DFT results

SevenNet-l3i5 (machine-learned potential) predicts that Sc4TaP5 (Immm) has a mean atomic volume of 18 Å³ per atom.

r2SCAN gives InAlAs2 (P3m1) ((11-20) plane strained biaxially by -2%) (remark: without LO-TO splitting) a highest Γ-point phonon frequency of 364 cm-1.

SCAN predicts that BiNbO4 (I41/a) has an orientationally averaged effective hole mass (harmonic average) of 1.262 m_e.

PBEsol gives NiCo2Sn2 (Pmma) a DOS near EF (about ±0.2 eV) of 0.743 states/eV per atom, a spin polarisation of the electronic states near the Fermi level of -9.73 % and a largest local spin magnetic moment μ_spin of 0.399 μ_B.

optB88-vdW gives NaCl-type GaTe a DOS near EF (about ±0.2 eV) of 0.442 states/eV per atom and an average Fermi velocity of 10.43 10⁵ m/s.

r2SCAN predicts that VMo3 (Fm-3m) (at p = 2.5 GPa) has a 589 nm reflectivity of 59.67 %, a n(589 nm) of 3.783, an extinction coefficient at 589 nm of 3.826, a n(193 nm) of 0.831 and an extinction coefficient at 193 nm of 3.237.

PBEsol+DMFT gives TiAg (Pm-3m) a computed band gap of 0.0 eV.

PBEsol predicts that Cu3AgAl4O8 (R-3m) has an isotropic shear modulus μ (Hill approximation) of 78.42 GPa, a polycrystalline Young's modulus (Hill) of 205.2 GPa, an elastic stiffness coefficient c11 of 297.8 GPa, an elastic stiffness coefficient c12 of 78.82 GPa and an elastic stiffness coefficient c13 of 90.18 GPa.

PBEsol predicts that BaLa2Hg4 (Immm) has a DOS near EF (about ±0.2 eV) of 0.826 states/eV per atom.

HISS predicts that Fe5CoPd2Ni2 (P4/mmm) ((001) plane strained biaxially by -2%) has a net magnetization of 2.0 μ_B/atom.

rev-vdW-DF2 gives BCl3 (P63/m) (at 8 GPa) an isotropic shear modulus μ (Hill approximation) of 24.17 GPa, a polycrystalline Young's modulus (Hill) of 62.47 GPa, an elastic stiffness coefficient c11 of 101.5 GPa, an elastic stiffness coefficient c12 of 30.50 GPa and an elastic stiffness coefficient c13 of 27.79 GPa.

PET-OMat-S (machine-learned potential) gives Al4PAsSb2 (I-42m) a formation enthalpy of -0.3 eV atom⁻¹.